compound & functional & remark & segregation energy from its most stable site in bulk Rh (negative if bound) [eV] \\
\hline
carbon grain-boundary diffusion along the CSL Σ5 (210)[001] symmetric tilt boundary in face-centred cubic rhodium & RPBE & the same calculation in r2SCAN missed its lab check & -0.89 \\